First-principles data

[binary-encounter-Bethe (BEB) theory on G0W0 levels//ωB97X-D3(BJ)] gaseous FeI, name: iron monoiodide (remark: not checked against measurements; a ground state's spin is unsure): total EI cross section (50 eV) = 9.84 Å², total EI cross section (70 eV) = 9.71 Å², total EI cross section (100 eV) = 9.04 Å², total EI cross section (200 eV) = 6.95 Å², total EI cross section (500 eV) = 4.11 Å², total EI cross section (1000 eV) = 2.53 Å²
[HSE06 hybrid DFT] Si dangling-bond trap with three C back-bonds near the nitridated SiO2/4H-SiC interface on the polar faces, 0.7 Å into the 4H-SiC from interface 1, the Si face, (0001), of 4H-SiC against nitrided SiO2, total charge -1, reaction: Si-H → bare Si + H in a nearby bond (remark: one path at one site in one model; this method missed its lab check): reverse activation energy = 0.04 eV